At the HSE06 level, an O vacancy occupied by a single H atom in a-InGaZnO<sub>4</sub> (mean over 6 sites with 1 In + 1 Ga + 1 Zn around the site) (remark: a learned potential made the glass; not checked against measurements; in r2SCAN it would probably ionise first at some sites) shows a lowest single-hop barrier (charge +1, H moves among the metals) of 2.06 eV.
According to optB88-vdW//r²SCAN+rVV10, the reaction Hf(NMe2)4 → C8H23HfN4* + H* (by C-H scission; Hf(NMe2)4 = tetrakis(dimethylamido)hafnium) at a full inhibitor layer of diethyl sulfide (bound by Et2S → C2H5S* + C2H5*; 2.7 per nm²), less one molecule per cell, on clean W(110) (surface cell area 1.48 nm²) (remark: not checked against measurements; the inhibitors move aside, over an unknown barrier) has a reaction energy (from the separated reactants to the adsorbed products) of -1.23 eV.
According to rev-vdW-DF2, CCCC(ads) on NiSi(111) with Ni/Si termination (remark: this method missed its lab check) has a formation energy (against CH4(g) and H2(g)) of 7.33 eV.
At the HSE06 level, the point defect Ti<sub>Y</sub> in C-type Y<sub>2</sub>O<sub>3</sub> (8a site, CN = 6 (O), d<sub>avg</sub> = 2.28 Å) (remark: less sure for a partly filled d or f shell; the host's gap may be too narrow; this method missed its lab check) shows a transition level above valence band (+1/0) of 3.65 eV and a transition level below conduction band (+1/0) of 2.00 eV.